formula	space group	system	theory	remark	result
Ba$_3$GeO(100) surface	Pnma	slab thickness = 7.5 Å	r²SCAN	-	ionisation energy 1.8 eV
Co2FeAl	Fm-3m	Sb substituting for Fe, 1 in 8	PBEsol	-	total spin magnetic moment of the cell 36.79 μB; largest atomic spin magnetic moment 2.793 μB
ordered CdS$_{0.6}$Te$_{0.4}$	Cm	P$_{S}$ defect (site 2 of 3), 1 out of 9	r²SCAN	doubtful: the moment doesn't fit the electron count, so bands are partly filled on this k-mesh	total spin magnetic moment of the cell 0.552 μB; largest atomic spin magnetic moment 0.115 μB
Ti$_6$Rh$_7$Al$_{16}$	Fm$\bar{3}$m	Zr$_{Ti}$ defect, 1 out of 6	PBEsol	-	mean density of states in a window of roughly ±0.4 eV centred on E$_F$ 0.550 states/eV per atom
CrAl$_7$	Fm$\bar{3}$m	Vac$_{Al}^{0}$ defect (next to 10 Al and 2 Cr), 32-atom supercell	PBEsol+SOC	-	mean density of states in a window of roughly ±0.4 eV centred on E$_F$ 0.494 states/eV per atom; largest atomic spin magnetic moment 2.782 μB; magnitude of the largest atomic orbital magnetic moment 0.013 μB
TiAu3Zn2	P4/mmm	-	HSE06	-	magnetization M 0.2 μB per atom
HfNb$_2$WN$_2$	P4mm	Vac$_{Hf}^{0}$ defect, 24-atom supercell	PBEsol+DMFT	-	maximum dynamically screened moment of a d shell in the paramagnetic state 0.144 μB; largest equal-time local magnetic moment of any d shell 1.735 μB
NbCoTe$_2$	Cmce	nanosheet, 2-layer slab	PBEsol	-	workfunction 4.3 eV
CrPt(101) surface	P4/mmm	slab thickness = 8.7 Å	PBEsol	not the ground state; doubtful: the cells may be in different spin or electronic states, so their differences needn't come from the stated change	magnetization M 0.2 μB per atom
Mn2Ge	I4/mmm	Fe substituting for Mn (12-fold site), 25% Fe	AM05	-	mean density of states in a window of roughly ±0.4 eV centred on E$_F$ 0.798 states/eV per atom; spin polarization near E$_F$ -1.16 %; total spin magnetic moment of the cell 8.934 μB; largest atomic spin magnetic moment 2.471 μB
V$_2$W$_3$N$_5$	P$\bar{6}$m2	neutral antisite vanadium on the W sublattice (site 2 of 2), 40-atom supercell	PBEsol+DMFT	-	maximum dynamically screened moment of a d shell in the paramagnetic state 0.448 μB; largest equal-time local magnetic moment of any d shell 1.830 μB
V4SbSe8	I-4m2	neutral H interstitial, 26-atom cell	r²SCAN	-	mean density of states in a window of roughly ±0.4 eV centred on E$_F$ 0.338 states/eV per atom; spin polarization near E$_F$ -34.31 %; total spin magnetic moment of the cell 6.88 μB; largest atomic spin magnetic moment 1.494 μB